r2SCAN gives CsEuCr2O8 (cesium europium chromium oxide) (space group P-3m1) a μ_0M of 0.29 T.
r2SCAN gives LaTa2Fe3 (space group P4/mmm) a μ_0M of 0.18 T and a P(E_F) of -30 %.
r2SCAN gives Zr3Co8Cu (space group R3m) a μ_0M of 0.70 T and a P(E_F) of -49 %.
r2SCAN gives Rb2ScPu3O12 (rubidium scandium plutonium oxide) (space group C2) a μ_0M of 0.18 T.
r2SCAN predicts that UOSe (space group P4/nmm) has a μ_0M of 0.43 T and a P(E_F) of 100 %.
r2SCAN+rVV10 gives BaPuCl6 (barium plutonium chloride) (space group R-3) a μ_0M of 0.18 T.
r2SCAN gives Mn5Si2 (manganese silicide) (space group P41212) a μ_0M of 0.13 T and a P(E_F) of -5 %.
r2SCAN gives LaCeO2S (space group P3m1) a μ_0M of 0.12 T.
r2SCAN predicts that CeAl2 (space group Fd-3m) has a μ_0M of 0.20 T and a P(E_F) of 39 %.
r2SCAN gives the Fe-Co-Pt compound FeCoPt2 (space group P4/mmm) a μ_0M of 1.27 T and a P(E_F) of -34 %.
r2SCAN+U predicts that TlPuSn2Cl8 (thallium plutonium tin chloride) (space group P-1) has a μ_0M of 0.15 T.
r2SCAN gives Cu6OF11 (space group Amm2) a μ_0M of 0.28 T and a P(E_F) of -100 %.
r2SCAN+rVV10 predicts that C6H12ClCuNO5 (space group Cc) has a μ_0M of 0.053 T.
r2SCAN predicts that the Mo-Pt compound MoPt5 (space group Cmmm) has a μ_0M of 0.091 T and a P(E_F) of 4 %.
r2SCAN predicts that double perovskite Sr2EuSbO6 has a μ_0M of 0.48 T.
r2SCAN predicts that Ca2Co12As7 (space group P-6) has a μ_0M of 0.34 T and a P(E_F) of 19 %.
r2SCAN+U+rVV10 predicts that AgVI3 (space group R-3) has a μ_0M of 0.22 T.
r2SCAN+U gives Ba2CrNpO6 (barium chromium neptunium oxide) (space group Fm-3m) a μ_0M of 0.082 T.
r2SCAN gives the Ti-Ni-Ir-Ga compound Ti3Ni2IrGa3 (space group P-62m) a μ_0M of 0.14 T and a P(E_F) of 39 %.
r2SCAN+U gives Ba2PdPuO6 (barium palladium plutonium oxide) (space group R-3) a μ_0M of 0.32 T.
r2SCAN+U+rVV10 gives Sr2MnO3Br (space group P4/nmm) a μ_0M of 0.40 T and a P(E_F) of 100 %.
r2SCAN gives Ca3PaNp2N6 (space group C2/m) a μ_0M of 0.44 T and a P(E_F) of 99 %.
r2SCAN gives the Sc-Co-Zn compound Sc3CoZn2 (space group P4/mmm) a μ_0M of 0.045 T and a P(E_F) of 11 %.
r2SCAN+U predicts that Cs2NaMoF6 (cesium sodium molybdenum fluoride) (space group Fm-3m) has a μ_0M of 0.20 T.